crystal	space group	system	functional	result
HgGa2Se2	-	(010) film, about 9 Å thick ({11-20} on the underlying hexagonal axes), with Te for the outermost Se	sX-LDA	calculated direct gap E_g,dir 0.776 eV
YNi2CuGa4(11-20) slab	No. 166	film 4.1 angstroms in thickness	hybrid DFT (HSE06)	near-Fermi-level density of states (DOS, window half-width ≈ 0.2 eV) 0.455 states/eV per atom
Zn2In2S5	No. 160	two-dimensional structure, 2 ML	PET-OMAD-S+D3(BJ) (machine-learned potential)	cleavage energy 0.96 J/m^2
Sn2GeSeTe2	P3m1	-	r2SCANh	calculated widest DOS gap near the Fermi level E_F 0.724 eV; calculated gap between the highest occupied and lowest unoccupied levels 0.724 eV